First-principles data

ScZr2N (space group P-3m1) by r2SCAN meta-GGA → shear modulus 48 GPa, Young's modulus 125 GPa
Sr2Pt(OH)2S2 (space group C2/m) by HSE06 hybrid DFT → calculated band gap 2.42 eV
ThSi3N (space group P-3m1) by HSE06 hybrid DFT → calculated least direct gap 1.28 eV, calculated band gap with spin-orbit coupling 0.91 eV
Li5Ni2Co3O10 (space group P-1) by r2SCAN meta-GGA → volume 8.1 Å³ per atom